DFT-r2SCAN gives NiNbTi [Fmmm] (remark: metallic, and in good metals electrons carry most of the heat) a Wiedemann–Franz electronic thermal conductivity at 300 K of 11 W/mK, a bulk/shear modulus ratio of 3.04, a longitudinal wave velocity of 5.91 km/s, a vt of 2.83 km/s, a Debye sound velocity vD of 3.18 km/s, a ΘD of 383 K and a minimum lattice thermal conductivity of 1.1 W/mK.

DFT-r2SCAN predicts that Ba2MgB2S6 [R-3m] has an enthalpy of formation of -1.43 eV atom⁻¹.

DFT-r2SCAN gives Pt2RhSr6 [P-31m] an enthalpy of formation of -0.50 eV atom⁻¹.

DFT-r2SCAN gives Ga2Fr2As2O7 [Imm2] a mean Fr Bader volume of 41.1 Å^3, a mean Ga Bader volume of 9.0 Å^3, a mean As Bader volume of 20.4 Å^3 and a mean O Bader volume of 16.9 Å^3.

DFT-r2SCAN predicts that In3AuBa4 [P4/mmm] has a modulus of elasticity in shear of 14.2 GPa, a Young's modulus (Y) of 35.9 GPa, a transverse contraction ratio of 0.26, a mass density of 6.13 g/cm³, a bulk modulus of 25.3 GPa and a universal anisotropy factor AU of 0.50.

DFT-r2SCAN predicts that Pd4MgSr2P3 [P-4m2] has an avg. Bader charge (Sr) of 1.39 e, an avg. Bader charge (Mg) of 1.54 e, an avg. Bader charge (Pd) of -0.58 e and an avg. Bader charge (P) of -0.67 e.

r2SCAN+U predicts that Nb6FeBa8O24 [C2/m] has a volume of 14.2 Å^3/atom.

DFT-r2SCAN predicts that Ni9GaSi2 [P4/mmm] has a modulus of elasticity in shear of 112 GPa, a Young's modulus (Y) of 288 GPa, a transverse contraction ratio of 0.29, a mass density of 8.52 g/cm³, a bulk modulus of 227 GPa and a universal anisotropy factor AU of 0.33.